MgGeAl2In2O8 (Cm) by r2SCAN → calculated lowest direct band-gap energy E<sub>dir</sub> 3.099 eV